Calculated properties

Q: What does r²SCAN give for a regular Si-O bond near the interface of nitrided SiO2 on Si0.75Ge0.25(110) strained to Si (0.0 Å into the amorphous SiO2 from interface 1, total charge 0, reaction: among the atoms of Si-O + H2, a step that breaks H-H and forms Si-H and O-H) (remark: one path at one site in one model; a more direct path may be much lower; only H's modes are counted; not checked against measurements)?
A: The ZPE(TS) − ZPE(initial state), H isotope is -0.025 eV, the ΔZPE of the forward barrier for D is -0.018 eV, the zero-point vibrational energy correction to the reverse activation barrier, ordinary hydrogen (¹H) is -0.139 eV, the ΔE$_{ZPE}$,rev (D) is -0.099 eV, the ΔZPE of reaction for H is 0.114 eV and the ΔE$_{ZPE}$ (reaction, D) is 0.081 eV.